First-principles data

| crystal | space group | theory | mean atomic volume [Å³ per atom] |
|---|---|---|---|
| Pb₈Mg₂Te₅SSe₄ | Amm2, No. 38 | PET-OMat-S (machine-learned potential) | 31 |
| Zr₂CoNiSb₂ | I-42d, No. 122 | PBEsol | 18 |